Simulation summary

## Ag$_{2}$CuAl$_{2}$ (space group R3m, no. 160), Cu-site Ni, site fraction 1/7
hybrid DFT (HSE06) results
density of states within about 0.4 eV of the Fermi energy: 0.261 states/eV per atom

## Na$_{4}$NiTeO$_{6}$ (space group P$\bar{1}$, no. 2)
DFT (PBEsol) results
computed largest energy gap near the Fermi level: 1.206 eV
computed ε(lowest unoccupied) − ε(highest occupied): 1.206 eV